Calculated properties

With OFR2, we obtain for a neutral scandium antisite on the gold site (8-fold site) in Sc₄Au₃In in R3̄m (supercell of 32 atoms) an average DOS within approximately ±0.4 eV of the Fermi level of 0.924 states/eV per atom. Calculations on Au substituting for Pt in IrPtCuAl in F-43m (1 in 8) with r2SCAN+rVV10 yield an average DOS within approximately ±0.4 eV of the Fermi level of 0.336 states/eV per atom.